{"formula": "(211)-oriented MgBeSn2P4 surface", "sg": "I-4, tetragonal", "xc": "DFT-r2SCAN", "surface energy σ [J m-2]": 0.89}
{"formula": "K4TeO5", "sg": "I4", "case": "(132) surface", "xc": "DFT-r2SCAN", "remark": "may be polar", "surface energy σ [J m-2]": 0.50}
{"formula": "Y2NiZn", "sg": "P21/m", "case": "(10-1) surface, no spin", "xc": "r²SCAN+rVV10", "surface energy σ [J m-2]": 1.09}
{"formula": "(001)-oriented Fe5Al6 surface", "sg": "I4/mmm, tetragonal", "xc": "DFT-r2SCAN", "surface energy σ [J m-2]": 1.47}
{"formula": "(100)-oriented Cu2ZnSiTe2S2 surface", "sg": "C2, monoclinic", "xc": "DFT-r2SCAN", "surface energy σ [J m-2]": 0.36}
{"formula": "(103)-oriented DyMnFe surface", "sg": "Imma, orthorhombic", "xc": "DFT-r2SCAN", "surface energy σ [J m-2]": 1.51}
{"formula": "(110)-oriented Sc2GaGe surface", "sg": "Amm2, orthorhombic", "xc": "DFT-r2SCAN", "surface energy σ [J m-2]": 1.25}
{"formula": "(111)-oriented Sc4Zn surface", "sg": "C2/m, monoclinic", "xc": "DFT-PBEsol", "surface energy σ [J m-2]": 1.31}
{"formula": "(01-12)-oriented MgCd2O3 surface", "sg": "P-3m1, trigonal", "xc": "DFT-r2SCAN", "surface energy σ [J m-2]": 0.79}
{"formula": "(001)-oriented NaLaScSbO6 surface", "sg": "P2_1, monoclinic", "xc": "DFT-r2SCAN", "surface energy σ [J m-2]": 1.35}
{"formula": "(10-17)-oriented In3Te surface", "sg": "R-3m, rhombohedral", "xc": "r²SCAN+rVV10", "surface energy σ [J m-2]": 0.49}
{"formula": "AsS2", "sg": "P21", "case": "(21-2) surface", "xc": "r²SCAN+rVV10", "surface energy σ [J m-2]": 0.22}